First-principles data

NpB12 (neptunium dodecaboride) (Fm-3m), (001) face, thickness t = 7.4 Å by PBEsol => density of electronic states g(E) within roughly 0.2 eV on either side of the Fermi level 0.608 states/eV per atom, DOS spin polarization near EF 31.10 %
c-boron monophosphide, substitutional Cu impurity at the B site, 1-in-27 replacement by PBEsol+U => computed max. energy gap near EF 0.519 eV, computed HOMO-LUMO gap 0.000 eV [lab value: undoped BP (F-43m): band gap = 2.0 eV (298 K)]